1. CuCoS4 (P2/m, no. 10): DFT-r2SCAN orbital-resolved DOS at E_F for Cu 3d (eV⁻¹ per Cu atom) 0.37, orbital-resolved DOS at E_F for Co 3d (eV⁻¹ per Co atom) 0.67, orbital-resolved DOS at E_F for S 3p (eV⁻¹ per S atom) 0.30